{"compound": "Mn2FeAl3", "space_group": "P4/mmm", "method": "DFT (r2SCAN)", "plasma frequency [eV]": 3.81, "rms Fermi velocity [×10⁵ m/s]": 3.94, "resistivity times mean free path [×10⁻¹⁶ Ω m²]": 14.4, "lowest plasma frequency [eV]": 3.81, "highest plasma frequency [eV]": 3.81, "resistivity times mean free path along best axis [×10⁻¹⁶ Ω m²]": 14.3}
{"compound": "tetragonal Nb5Te4", "space_group": "I4/m, No. 87", "method": "DFT (r2SCAN)", "plasma frequency [eV]": 2.72, "rms Fermi velocity [×10⁵ m/s]": 3.38, "resistivity times mean free path [×10⁻¹⁶ Ω m²]": 24.3, "lowest plasma frequency [eV]": 2.47, "highest plasma frequency [eV]": 3.16, "resistivity times mean free path along best axis [×10⁻¹⁶ Ω m²]": 16.6}
{"compound": "RuRh3Ga4", "space_group": "P4/mmm", "method": "DFT (r2SCAN)", "plasma frequency [eV]": 4.88, "rms Fermi velocity [×10⁵ m/s]": 7.47, "resistivity times mean free path [×10⁻¹⁶ Ω m²]": 18.9, "lowest plasma frequency [eV]": 4.87, "highest plasma frequency [eV]": 4.89, "resistivity times mean free path along best axis [×10⁻¹⁶ Ω m²]": 17.5}
{"compound": "cubic LaYAuGa", "space_group": "F-43m, No. 216", "method": "DFT (r2SCAN)", "plasma frequency [eV]": 3.17, "rms Fermi velocity [×10⁵ m/s]": 4.28, "resistivity times mean free path [×10⁻¹⁶ Ω m²]": 24.6}
{"compound": "orthorhombic GaAl2", "space_group": "Fddd, No. 70", "method": "DFT (r2SCAN)", "plasma frequency [eV]": 11.04, "rms Fermi velocity [×10⁵ m/s]": 14.7, "resistivity times mean free path [×10⁻¹⁶ Ω m²]": 6.14, "lowest plasma frequency [eV]": 10.54, "highest plasma frequency [eV]": 11.30, "resistivity times mean free path along best axis [×10⁻¹⁶ Ω m²]": 5.85}
{"compound": "tetragonal Y2Pt4CuAs3", "space_group": "P-4m2, No. 115", "method": "DFT (r2SCAN)", "plasma frequency [eV]": 3.63, "rms Fermi velocity [×10⁵ m/s]": 4.44, "resistivity times mean free path [×10⁻¹⁶ Ω m²]": 18.1, "lowest plasma frequency [eV]": 2.70, "highest plasma frequency [eV]": 4.01, "resistivity times mean free path along best axis [×10⁻¹⁶ Ω m²]": 15.2}
{"compound": "tetragonal CrCoRh4Ga2", "space_group": "P4/mmm, No. 123", "method": "DFT (r2SCAN)", "plasma frequency [eV]": 2.59, "rms Fermi velocity [×10⁵ m/s]": 3.14, "resistivity times mean free path [×10⁻¹⁶ Ω m²]": 28.2, "lowest plasma frequency [eV]": 2.57, "highest plasma frequency [eV]": 2.60, "resistivity times mean free path along best axis [×10⁻¹⁶ Ω m²]": 27.2}
{"compound": "monoclinic Ba2AgIn", "space_group": "P21/m, No. 11", "method": "DFT (r2SCAN)", "plasma frequency [eV]": 1.03, "rms Fermi velocity [×10⁵ m/s]": 2.85, "resistivity times mean free path [×10⁻¹⁶ Ω m²]": 154, "lowest plasma frequency [eV]": 0.59, "highest plasma frequency [eV]": 1.42, "resistivity times mean free path along best axis [×10⁻¹⁶ Ω m²]": 89.1}
{"compound": "tetragonal Mn2Ni4GaAl", "space_group": "P4/mmm, No. 123", "method": "DFT (r2SCAN)", "plasma frequency [eV]": 6.39, "rms Fermi velocity [×10⁵ m/s]": 7.03, "resistivity times mean free path [×10⁻¹⁶ Ω m²]": 9.40, "lowest plasma frequency [eV]": 5.83, "highest plasma frequency [eV]": 7.37, "resistivity times mean free path along best axis [×10⁻¹⁶ Ω m²]": 6.09}
{"compound": "orthorhombic Y2RhIrGa2", "space_group": "Pmc21, No. 26", "method": "DFT (r2SCAN)", "plasma frequency [eV]": 2.84, "rms Fermi velocity [×10⁵ m/s]": 2.96, "resistivity times mean free path [×10⁻¹⁶ Ω m²]": 19.6, "lowest plasma frequency [eV]": 2.46, "highest plasma frequency [eV]": 3.34, "resistivity times mean free path along best axis [×10⁻¹⁶ Ω m²]": 15.2}
{"compound": "hexagonal Sr3AuAl3Ge2", "space_group": "P-62m, No. 189", "method": "DFT (r2SCAN)", "plasma frequency [eV]": 2.34, "rms Fermi velocity [×10⁵ m/s]": 5.35, "resistivity times mean free path [×10⁻¹⁶ Ω m²]": 49.3, "lowest plasma frequency [eV]": 2.26, "highest plasma frequency [eV]": 2.50, "resistivity times mean free path along best axis [×10⁻¹⁶ Ω m²]": 41.5}
{"compound": "trigonal Y3NS2", "space_group": "P-3m1, No. 164", "method": "DFT (r2SCAN)", "plasma frequency [eV]": 4.88, "rms Fermi velocity [×10⁵ m/s]": 6.92, "resistivity times mean free path [×10⁻¹⁶ Ω m²]": 16.0, "lowest plasma frequency [eV]": 4.63, "highest plasma frequency [eV]": 5.35, "resistivity times mean free path along best axis [×10⁻¹⁶ Ω m²]": 13.3}